{"formula": "SrCaAuZn(010)", "sg": "Amm2", "case": "4.3 Å thin film", "xc": "GGA-PBEsol", "electron work function [eV]": 2.62}